DFT results

Within r2SCAN, ζ′-Ag2Ga is found to have an avg. Bader charge (Ag) of -0.10 e and an avg. Bader charge (Ga) of 0.21 e.
C12H16N4NiO4S (#15) was studied in r2SCAN+rVV10, where its avg. Bader charge (N) equals -1.20 e, its avg. Bader charge (H) equals 0.25 e, its avg. Bader charge (Ni) equals 1.24 e, its avg. Bader charge (C) equals 0.10 e, its avg. Bader charge (O) equals -1.42 e and its avg. Bader charge (S) equals 4.06 e.
Within r2SCAN+rVV10, La3PTe2 (#15) is found to have a ħω_p (intraband, unscreened) of 3.49 eV, a lowest unscreened intraband plasma energy over electric-field directions of 3.00 eV, a lowest plasmon energy ħω_pl of 1.53 eV, a photon-energy span of the clear window above the plasmon of 0.00 eV, a solar absorptance α_s (opaque) of 60 % and a T_vis of a 10 nm film of 70 %.
Within r2SCAN, Ag2CuAlS4 (I-4) is found to have an EFG tensor eigenvalue V_zz for Cu of 0.43 ×10²¹ V/m², a η of the EFG at Cu of 0.00, a magnitude of C_Q(Cu) of 2.27 MHz, a maximum copper nuclear quadrupole resonance (NQR) frequency of 1.14 MHz, an EFG tensor eigenvalue V_zz for Al of -0.16 ×10²¹ V/m² and a η of the EFG at Al of 0.00.
Within r2SCAN+rVV10, RbCeCuSe3 (Cmcm) is found to have a m_e* along a of 17 m_0.
B2Ni5O10V (#26) was studied in r2SCAN+U, where its stiffness matrix element C44 equals 118 GPa, its stiffness matrix element C55 equals 46.7 GPa and its stiffness matrix element C66 equals 55.7 GPa.
Within r2SCAN, Cr3S2Se2 (#12) is found to have a stiffness matrix element C46 of -2.9 GPa.
Ir4NiSi3Y2 (#115) was studied in r2SCAN, where its formation enthalpy equals -1.0 eV/atom.
Within r2SCAN+rVV10, SrCaPdAl (R3m) is found to have a real part of the dielectric function at 633 nm of -8.8 and an imaginary permittivity ε″ at 633 nm of 4.8.
ScZr2Ru5B2 (P4/mbm) was studied in r2SCAN, where its lightness in the CIE L*a*b* color space equals 74, its color coordinate a* equals -1, its CIELAB yellow-blue coordinate b* equals -5 and its metric chroma C*_ab equals 5.
Al12Ca2Pt7 (#174) was studied in r2SCAN, where its ħω_p (intraband, unscreened) equals 3.77 eV, its lowest unscreened intraband plasma energy over electric-field directions equals 2.48 eV, its lowest plasmon energy ħω_pl equals 17.56 eV, its Q_LSP (−ε′/ε″) at 633 nm equals 0.20, its solar absorptance α_s (opaque) equals 39 % and its T_vis of a 10 nm film equals 27 %.
mercuric iodate (#4) was studied in r2SCAN+rVV10, where its band gap pressure coefficient equals 10.5 meV/GPa, its calculated bandgap volume deformation potential α_V equals -0.50 eV, its calculated hydrostatic deformation potential of the lowest direct gap (dE/d ln V) equals -0.55 eV and its modulus of hydrostatic compression equals 47.2 GPa.